According to GGA-PBEsol, an interstitial C impurity at the (1 4̄ 0)/(1̄0 2̄ 7) asymmetric Σ51 boundary, 48.9°, in bcc Mo (position 24 in the MLIP stability order of 123 sites (most stable = 1), coverage of 0.81 solute atoms per nm²) (remark: not checked against measurements) has a ΔE_seg (reference: solute at its most stable site in bulk Mo, negative = favourable) of -1.80 eV.